- tetragonal HfTiWAu (space group P4/nmm, #129): r2SCAN, Reuss's bound at 300 K Reuss bulk modulus at 300 K by r2SCAN 161.1 GPa